Compound  Symmetry  Functional  Remark  Result  expt.
CmHfTaO6  P-1, no. 2  hybrid DFT (HSE06)  -  theoretical least direct gap 5.24 eV  -
potassium chromite (KCrO2)  R-3m, no. 166  hybrid DFT (HSE06)  -  theoretical least direct gap 4.98 eV; density 4.27 g/cm³  -
Ca2Zn2HfN4  R-3m  hybrid DFT (HSE06)  -  theoretical least direct gap 2.78 eV  -
CaLa2S4  I-42d  hybrid DFT (HSE06)  -  theoretical least direct gap 3.07 eV  CaLa2S4 (Th3P4 type, I-43d): band gap = 2.7 eV (powder)
RuCoSr2O6  P-1, no. 2  DFT (r2SCAN)  -  theoretical least direct gap 0.70 eV  -
ordered Na0.375Li0.625F  F222, no. 22  hybrid DFT (HSE06)  -  theoretical least direct gap 9.89 eV  -
Na3LiCl4  Pm-3m  hybrid DFT (HSE06)  -  theoretical least direct gap 6.72 eV  -
Pt2KSe3  R-3m, no. 166  hybrid DFT (HSE06)  -  theoretical least direct gap 1.57 eV  -
diboron trioxide (B2O3)  P6_1, no. 169  r²SCAN0  -  theoretical least direct gap 11.00 eV; density 3.28 g/cm³; energy above competing phases 79 meV/atom  B2O3 (amorphous): density = 1.844 g/cm³ (298 K, glass, 18-25 C)
KZnSb  P-6m2  hybrid DFT (HSE06)  -  theoretical least direct gap 1.32 eV  -
MoBa5Si2O12  C2, no. 5  hybrid DFT (HSE06)  -  theoretical least direct gap 4.22 eV  -
Ca2Zn2GeN4  R-3m  hybrid DFT (HSE06)  -  theoretical least direct gap 1.51 eV  -
lead monoselenide (PbSe)  P6_3/mmc, no. 194  hybrid DFT (HSE06)  -  theoretical least direct gap 1.62 eV  PbSe (rocksalt, Fm-3m): smallest direct gap = 0.29 eV (300 K)
K3As2Br9  P-3m1, no. 164  hybrid DFT (HSE06)  -  theoretical least direct gap 2.41 eV  -
Ni2PrBaO6  R-3, no. 148  DFT (r2SCAN)  4f levels left out  theoretical least direct gap 1.14 eV  -
LiPb2CuO4  I4mm  DFT (r2SCAN)  -  theoretical least direct gap 0.10 eV  -
ThSe2S  Pnma, no. 62  hybrid DFT (HSE06)  -  theoretical least direct gap 2.37 eV  -
NH4F  P-43m  hybrid DFT (HSE06)  -  theoretical least direct gap 8.93 eV  -
Cd3PrAs3  P6_3/mmc, no. 194  hybrid DFT (HSE06)  4f levels left out  theoretical least direct gap 0.80 eV  -
KCsGeF6  P6_3mc, no. 186  DFT (r2SCAN)  -  theoretical least direct gap 7.34 eV  -
BiPbCsF6  Ima2, no. 46  hybrid DFT (HSE06)  -  theoretical least direct gap 4.97 eV  -
ReVBr6  P-31m, no. 162  r²SCAN+U  -  theoretical least direct gap 1.06 eV  -
BaSiOSe2  P2_12_12_1, no. 19  DFT (PBE)  -  theoretical least direct gap 2.91 eV  -
Li2SiAs2  C2/c, no. 15  hybrid DFT (HSE06)  -  theoretical least direct gap 1.74 eV  -
Hg2Ag5Cl9  C2/m, no. 12  hybrid DFT (HSE06)  -  theoretical least direct gap 2.60 eV  -
In2RbBr6  P-4, no. 81  hybrid DFT (HSE06)  -  theoretical least direct gap 3.40 eV  -
Sc2GeF8  Cc, no. 9  hybrid DFT (HSE06)  -  theoretical least direct gap 5.67 eV  -
MnC2O5  Fdd2, no. 43  DFT (PBE)  -  theoretical least direct gap 2.62 eV  -
ordered GaSe0.5S0.5  R3m, no. 160  hybrid DFT (HSE06)  -  theoretical least direct gap 2.22 eV  -
MnNiSe2  P-3m1, no. 164  DFT (r2SCAN)  -  theoretical least direct gap 0.56 eV  -
LiLuO2  P2/m  PBE0  -  theoretical least direct gap 6.39 eV; density 7.05 g/cm³; energy above competing phases 91 meV/atom  -
CoV2O6  C2  hybrid DFT (HSE06)  -  theoretical least direct gap 3.06 eV  -